Calculated properties

compound	symmetry	method	N(E) within ~0.4 eV of E_F [states/eV per atom]	spin polarization near E_F [%]	largest local spin magnetic moment μ_spin [μB]
BeTiNi2	P4/mmm	DFT (PBEsol)	0.687	-0.06	0.096